Co2NiPdGeSi3 (space group Pm, no. 6), 2/2 superlattice by PW91 (remark: doubtful: it includes the strain energy of another functional's geometry) → formation energy from the elements -0.4 eV/atom
platinum(IV) selenide (PtSe2), freestanding sheet, bilayer, 180° twist, Se on top of Se by HSE06 hybrid DFT → calculated direct band gap 1.640 eV
BaSrZrSnO6 (space group P4mm), 1 + 1 superlattice by GGA-PBEsol (remark: doubtful) → directional harmonic mean hole mass ⟨1/m_h*⟩⁻¹ 1.354 mₑ
6R-tantalum(IV) selenide (space group R3m, no. 160) by rev-vdW-DF2 → N(E) within ~0.4 eV of E_F 0.540 states/eV per atom
CuPt-ordered In2AsSb (space group R3m, no. 160) by AM05 → N(E) within ~0.4 eV of E_F 0.071 states/eV per atom
CoNiGe4 (space group R-3m, no. 166) by GGA-PBEsol → N(E) within ~0.4 eV of E_F 0.360 states/eV per atom
PtSSe, freestanding sheet, parallel bilayer, S-on-S stacking by GGA-PBE → calculated E_g 0.4 eV
MoGeSi (space group Cmmm, no. 65) by r2SCAN meta-GGA → formation energy from the elements -0.3 eV/atom